We ran r²SCAN on a (010) slab of Ni2Al5Ge (space group No. 11) (spin polarization neglected) and found that its work function is 4.3 eV.